Simulation summary

Crystal  Space group  Theory  ρ_calc [g/cm^3]  Cohesive energy per atom [eV/atom]  D(EF) [per eV per atom]
Pt2B  P63/mmc  r²SCAN  17.36  6.04  0.602